Computed values

Q: What does r²SCAN+rVV10 give for Th3O4S [R-3m]?
A: The shear modulus is 84 GPa and the modulus of elasticity in tension is 214 GPa.

Task: estimate the DFT (r2SCAN) result for K2AuAl3Te6 [C2/c].
Answer: shear modulus 11 GPa and modulus of elasticity in tension 29 GPa

Task: estimate the DFT (r2SCAN) result for TiV2AlC2 [P63/mmc].
Answer: shear modulus 150 GPa and modulus of elasticity in tension 359 GPa

Q: What does r²SCAN+rVV10 give for Sr2PtCuSb2 [P-6m2]?
A: The shear modulus is 32 GPa and the modulus of elasticity in tension is 83 GPa.